Simulation summary

compound & symmetry & case & functional & remark & isotropic ²⁹Si hyperfine coupling a [MHz] & axial ²⁹Si hyperfine coupling b (A∥ = a + 2b) [MHz] \\
\hline
4H-SiC & No. 186 & Ga substitutional on Si next to a B substitutional on Si, 4H polytype, charge -1, spin 1/2, on the hexagonal site of Si and the hexagonal site of Si, about C1 symmetry, nucleus: Si with 4 C at 1.89 to 1.90 Å, 1.89 Å from the atom with the most spin & HSE & the isotropic part lacks core polarization & 24.5 & -1.44 \\
diamond cubic Si & No. 227 & Cr interstitial defect next to substitutional Zn, charge -1, spin 5/2, about C3v symmetry, nucleus: Si with 3 Si at 2.34 to 2.38 Å, 1 Zn at 2.45 Å and 1 Cr at 2.68 Å, 2.68 Å from the atom with the most spin, mean of 3 alike & HSE & rough, as it's sensitive to the k-mesh; the isotropic part lacks core polarization & 4.07 & -1.56 \\